Calculated properties

When Ti6RuRh [I4/mmm] is calculated with r2SCAN meta-GGA, the formation energy from the elements is -0.43 eV per atom.
When Ta3YO9 [#62] is calculated with DFT (PBEsol), the cell volume per atom is 11.5 Å^3/atom.
We ran DFT-LDA on Pb3Ca [#221] and found that its bulk modulus is 49 GPa.
We ran DFT (PBEsol) on Cr5Te6Se2 [C2/m] and found that its cell volume per atom is 23.0 Å^3/atom.
When In2GaSbAs4 [I-42m] is calculated with HISS+SOC, the calculated electronic band gap is 0.00 eV.
When Bi2BaO4 [#166] is calculated with HSE06+D3, the bulk modulus is 44 GPa.
We ran r2SCAN meta-GGA on RuCr8 [#139] (remark: doubtful: a missing or small moment may come from starting with too little spin, or none) and found that its formation energy from the elements is 0.29 eV per atom.
When Ir3Mo [#194] (uniaxial strain ε = -1.5% along [1-100]) is calculated with PBEsol+DMFT, the largest persistent d-electron local moment in the paramagnet is 0.090 μB, the maximum short-time (τ = 0) d-shell moment is 1.757 μB and the effective mass enhancement is 1.033.